Simulation summary

We ran LDA on ordered In$_{0.5}$Ga$_{0.5}$P (P$\bar{4}$m2) (lattice fixed to that of InGaAs$_2$) and found that its shear modulus (Hill average) is 38.35 GPa, its Young's modulus (Hill average) is 89.57 GPa, its elastic constant C11 is 100.3 GPa, its elastic constant C12 is 7.36 GPa and its elastic constant C13 is 26.18 GPa.

We ran PBE on MgZnO2 (P3m1) and found that its shear modulus (Hill average) is 44.42 GPa, its Young's modulus (Hill average) is 118.9 GPa and its energy relative to the Pmn21 structure is -15.38 meV/atom.

We ran PET-OMAD-S (machine-learned potential) on Cd$_6$TeS$_2$Se$_3$ (C2) and found that its shear modulus (Hill average) is 15.63 GPa, its Young's modulus (Hill average) is 42.61 GPa, its Poisson's ratio (Hill average) is 0.363, its longitudinal speed of sound in a polycrystal is 3.642 km/s, its transverse speed of sound in a polycrystal is 1.688 km/s and its elastic Debye temperature is 186.8 K.

We ran MACE-MPA-0 (machine-learned potential) on Fe$_4$CoNi (Amm2) and found that its shear modulus (Hill average) is 79.14 GPa and its Young's modulus (Hill average) is 209.1 GPa.

We ran SevenNet-l3i5 (machine-learned potential) on zirconia (ZrO$_2$) (Fm$\bar{3}$m) (lattice fixed to that of CeO$_2$) and found that its shear modulus (Hill average) is 53.97 GPa, its Young's modulus (Hill average) is 140.5 GPa, its elastic constant C11 is 406.4 GPa, its elastic constant C12 is -25.98 GPa, its elastic constant C44 is 9.68 GPa and its Poisson's ratio (Hill average) is 0.302. Experiment gives unstrained ZrO2 (cubic, Fm-3m) a Young's modulus of 200 GPa (ceramic, 293 K), a C11 of 410 GPa (single crystal, Y2O3-stabilised, 4-20 wt% Y2O3), a C12 of 110 GPa (single crystal), a C44 of 60 GPa (single crystal) and a Poisson's ratio of 0.31 (298 K). Experiment gives unstrained ZrO2 (monoclinic, P21/c) a shear modulus of 97 GPa (polycrystal, extrapolated to zero porosity).

We ran PBE on wurtzite ZnSe (P63mc) and found that its shear modulus (Hill average) is 26.68 GPa, its Young's modulus (Hill average) is 69.22 GPa, its elastic constant C11 is 94.58 GPa, its elastic constant C12 is 42.32 GPa and its elastic constant C13 is 31.28 GPa. When ZnSe (F-43m) is measured, the shear modulus is 29.1 GPa and the Young's modulus is 69 GPa.

We ran PET-OMat-S (machine-learned potential) on ordered W$_{0.5}$Mo$_{0.5}$ (Cmmm) and found that its shear modulus (Hill average) is 129.1 GPa, its Young's modulus (Hill average) is 334.2 GPa and its energy relative to the CsCl type structure is 6.44 meV/atom.

We ran MACE-MPA-0 (machine-learned potential) on Sc$_2$PCl$_3$ (P4/mmm) (lattice fixed to that of Sc$_2$PBr$_3$) and found that its shear modulus (Hill average) is 30.05 GPa, its Young's modulus (Hill average) is 72.22 GPa, its elastic constant C11 is 86.69 GPa, its elastic constant C12 is 25.50 GPa, its elastic constant C13 is 0.66 GPa and its elastic constant C33 is 137.7 GPa.

When Al$_3$P$_2$As (I$\bar{4}$m2) (lattice fixed to that of Ga$_3$P$_2$As) is calculated with GFN1-xTB (tight binding), the shear modulus (Hill average) is 31.24 GPa, the Young's modulus (Hill average) is 77.42 GPa, the elastic constant C11 is 96.78 GPa, the elastic constant C12 is 17.31 GPa, the elastic constant C13 is 34.48 GPa and the elastic constant C33 is 79.06 GPa.

When Sr$_4$Cd$_4$Pb$_3$Te$_3$ (Cm) is calculated with PET-OMAD-S (machine-learned potential), the shear modulus (Hill average) is 11.51 GPa and the Young's modulus (Hill average) is 30.76 GPa.

We ran PBEsol on calcium fluoride (CaF$_2$) (Fm$\bar{3}$m) and found that its shear modulus (Hill average) is 43.18 GPa, its Young's modulus (Hill average) is 110.5 GPa, its elastic constant C11 is 162.2 GPa, its elastic constant C12 is 44.54 GPa and its elastic constant C44 is 35.04 GPa. Measurements on CaF2 (Fm-3m) find a shear modulus of 42.8 GPa (295.5 K, Hill average of single-crystal constants), a Young's modulus of 110 GPa (295.5 K, Hill average of single-crystal constants), a C11 of 165 GPa (293 K), a C12 of 44.8 GPa (single crystal) and a C44 of 33.9 GPa (fluorite, single crystal, 298 K).

When TiMoCr$_2$ (Fm$\bar{3}$m) is calculated with PET-OMat-S (machine-learned potential), the shear modulus (Hill average) is 53.99 GPa, the Young's modulus (Hill average) is 148.6 GPa, the elastic constant C11 is 309.7 GPa, the elastic constant C12 is 146.4 GPa, the elastic constant C44 is 40.67 GPa and the Poisson's ratio (Hill average) is 0.377.